DFT results

At the r2SCAN level, Hf3Al3C5 [P63/mmc] (r2SCAN structure) shows a product ρλ of resistivity and mean free path (constant mean free path, along a) of 22.2 ×10⁻¹⁶ Ω m², a product ρλ of resistivity and mean free path (constant mean free path, along c) of 1460 ×10⁻¹⁶ Ω m² and a product ρλ of resistivity and mean free path (constant mean free path, from the conductivity's mean over directions) of 33.0 ×10⁻¹⁶ Ω m².
At the HSE06 level, the Ti-Ni-In compound Ti2Ni2In [#136] (r2SCAN-relaxed structure) shows a product ρλ of resistivity and mean free path (constant mean free path, along a) of 27.5 ×10⁻¹⁶ Ω m², a product ρλ of resistivity and mean free path (constant mean free path, along c) of 8.92 ×10⁻¹⁶ Ω m² and a product ρλ of resistivity and mean free path (constant mean free path, from the conductivity's mean over directions) of 16.2 ×10⁻¹⁶ Ω m².
At the r2SCAN level, the scandium ruthenium carbide ScRu3C [#221] (r2SCAN-relaxed structure) shows a product ρλ of resistivity and mean free path (constant mean free path) of 13.0 ×10⁻¹⁶ Ω m².
At the PBEsol level, NiAs-type AuSn (r2SCAN-relaxed structure) shows a product ρλ of resistivity and mean free path (constant mean free path, along a) of 10.5 ×10⁻¹⁶ Ω m², a product ρλ of resistivity and mean free path (constant mean free path, along c) of 12.4 ×10⁻¹⁶ Ω m² and a product ρλ of resistivity and mean free path (constant mean free path, from the conductivity's mean over directions) of 11.1 ×10⁻¹⁶ Ω m².